Simulation summary

Q³ α-cristobalite SiO2(101) surface (4.9 SiOH nm⁻²), band of the symmetric C-H stretch of CH3 bonded to Si (3 modes per cell) at the reacting site before the step O-SiMe3* + SiH(NMe2)3 → O-SiH(NMe2)2* + SiMe3(NMe2) (earlier: SiMe3(NMe2) binds at O-H and loses NMe2 as HNMe2), 1.6 nm² cell | r2SCAN+rVV10 (remark: such values missed their lab check in r2SCAN+rVV10) | intensity-weighted band centre (harmonic): 3008 1/cm | fundamental frequency in the Morse oscillator model: 2882 1/cm | harmonic frequency with H replaced by D: 2162 1/cm
amorphous InGaZnO4 surface with 6.9 OH groups per nm², band of the rock of CH3 bonded to C (mixed with the rock of CH2 bonded to C and O; the 3rd highest in wavenumber of 3 such; 4 modes per cell) at the reacting site after the step O-H* + Si(OEt)4 → O-Si(OEt)3* + EtOH, 1.2 nm² cell | r2SCAN+rVV10 (remark: such values missed their lab check in r2SCAN+rVV10; one small patch, and a learned potential made the glass; the product may have lower forms) | intensity-weighted band centre (harmonic): 801 1/cm | harmonic frequency with H replaced by D: 604 1/cm
β-Si3N4(0001) with 6.0 NH2/nm² and 6.0 NH/nm², band of the rock of CH3 bonded to N (mixed with the antisymmetric N-C stretch of CH3 bonded to N; the 4th highest in wavenumber of 4 such; one mode per cell) at the reacting site after the step N-H* + SiMe2(NMe2)2 → N-SiMe2(NMe2)* + HNMe2, 1.5 nm² cell | rev-vdW-DF2 (remark: such values missed their lab check in r2SCAN+rVV10; the product may have lower forms) | harmonic normal-mode frequency: 1047 1/cm